{"formula": "Ru(10-15) slab with adsorbed cyclo[C(CH(CH3)2)CHCC(CH3)(O)CHCH]", "xc": "rev-vdW-DF2", "nearest-neighbour H_ads–Ru_surf distance [angstrom]": 1.97, "nearest-neighbour C_ads–Ru_surf distance [angstrom]": 2.06, "nearest-neighbour O_ads–Ru_surf distance [angstrom]": 2.04, "longest C-C bond length in the adsorbate [angstrom]": 1.54, "length of the C–O bond in the adsorbed state [angstrom]": 1.45}